Simulation summary

Task: estimate the EAM (force field) result for the Al-Ni-Ag compound Al₄Ni₃Ag [R3̄m] (remark: doubtful: it relaxed to a cell whose proportions differ from the given one's by over 8%).
Answer: incompressibility 109 GPa